Formula; Space group; System; Method; Remark; Result
theta-Al2O3; C2/m; Si on Al's site next to Si on Al's site, charge +1, spin 1/2, on the Al site with 4 O at a mean 1.77 Å and the Al site with 4 O at a mean 1.77 Å, about Cs symmetry, nucleus: Al with 6 O at 1.86 to 2.00 Å, 3.31 Å from the atom with the most spin; DD-PBE0 on HSE06 geometries; this charge is never the stable one; "quadrupole coupling eQVzz/h of ²⁷Al 3.58 MHz; net spin on the atom (in its Voronoi cell) 0.018 electrons"
wurtzite AlN; P63mc; B on Al's site next to Ca on Al's site, charge 0, spin 1/2, about Cs symmetry, nucleus: Al with 4 N at 1.82 to 1.91 Å, 1.91 Å from the atom with the most spin, mean of 2 alike; r²SCAN on HSE06 geometries; -; "quadrupole coupling eQVzz/h of ²⁷Al 5.11 MHz; net spin on the atom (in its Voronoi cell) -0.002 electrons"
ordered Hf0.5Zr0.5O2; Pc, #7; Al_Zr–Y_Hf, polar orthorhombic phase, Hf and Zr in alternate (001) planes, charge -1, spin 1/2, about C1 symmetry, nucleus: Al with 6 O at 1.92 to 2.01 Å, part of the defect, 1.92 Å from the atom with the most spin; hybrid DFT (HSE06); this charge is never the stable one; "quadrupole coupling eQVzz/h of ²⁷Al 3.27 MHz; field-gradient asymmetry η 0.83; net spin on the atom (in its Voronoi cell) -0.008 electrons; net s spin on the atom (in its PAW sphere) -0.003 electrons; net p spin on the atom (in its PAW sphere) -0.005 electrons; net d spin on the atom (in its PAW sphere) -0.001 electrons"
alpha-quartz GeO2; P3121; Al on Ge's site, charge +1, spin 1, about C2 symmetry, nucleus: Al with 4 O at 1.68 to 1.84 Å, part of the defect, 1.84 Å from the atom with the most spin; hybrid DFT (HSE06); -; "quadrupole coupling eQVzz/h of ²⁷Al -18.7 MHz; field-gradient asymmetry η 0.37; net spin on the atom (in its Voronoi cell) -0.017 electrons; net s spin on the atom (in its PAW sphere) -0.006 electrons; net p spin on the atom (in its PAW sphere) -0.013 electrons; net d spin on the atom (in its PAW sphere) -0.003 electrons"